SbSF (Pnma); SCAN+rVV10; mean atomic volume 18 Å³/atom
ZrFeRhGa (F-43m), +1.5% biaxial strain in the (001) plane; HSE06; mean atomic volume 15 Å³/atom
MgZn2Te3 (Imm2); HSE06; mean atomic volume 31 Å³/atom
ordered In0.6Al0.4Sb (Cm); PBEsol; mean atomic volume 32 Å³/atom
Au2AgAl (Immm); SevenNet-0 (machine-learned potential); mean atomic volume 17 Å³/atom
Ca2CdIBr5 (Cm), +1.2% strain applied along the [010] axis; HSE06+D3(BJ); mean atomic volume 31 Å³/atom
Nb2VIr (Ama2); HSE06; mean atomic volume 16 Å³/atom
KYSe2 (R-3m); r2SCAN; mean atomic volume 29 Å³/atom